First-principles data

Calculations on one impact of a neutral 25 eV Cl atom on clean monoclinic HfO₂(1̄11) surface (incident along the normal, on a line that passes 0.80 Å from O 1.2 Å below the top and 1.59 Å from Hf 1.2 Å below the top, slab at 0 K) with DFT (r2SCAN) (remark: not checked against measurements; one trajectory, not a mean) yield a lasting energy change (of the relaxed slab holding the Cl and whatever left it, at rest, over the untouched slab and the free projectile) of -0.08 eV.
Calculations on one impact of a neutral 25 eV Ar atom on Si(100)-(2×1), with one F on each dimer atom (incident along the normal, aimed at a point 0.1 Å from the highest Si atom, on a line that passes 0.59 Å from F 1.5 Å above the top and 0.10 Å from Si at the top, slab at 0 K) with DFT (r2SCAN) (remark: not checked against measurements; one trajectory, not a mean) yield a ΔE from the pre-impact slab and free projectile to the relaxed slab and everything that left it, at rest of 3.13 eV.
Calculations on one impact of a neutral 25 eV Ar atom on rearranged form of amorphous SiO2 with F (incident along the normal, on a line that passes 0.56 Å from F 1.4 Å below the top and 0.92 Å from Si 2.3 Å below the top, slab at 0 K) with PBEsol on r2SCAN geometries (remark: not checked against measurements; one trajectory, not a mean; a learned potential made the glass) yield a ΔE from the pre-impact slab and free projectile to the relaxed slab and everything that left it, at rest of 3.30 eV.